At the PBE level, Mg3ZnO4 (space group Cm) shows a cell volume per atom of 12.2 Å³ per atom. At the TPSS level, half-Heusler LiZnAs (-1% biaxial strain in the (001) plane) shows a cell volume per atom of 17.1 Å³ per atom. At the PBEsol level, magnesium cadmium telluride (MgCd2Te3) (space group P3m1) shows a cell volume per atom of 33.9 Å³ per atom. At the PET-MAD-S 1.6 (machine-learned potential) level, Ti2SnC MAX phase (space group P63/mmc) shows a cell volume per atom of 15.0 Å³ per atom.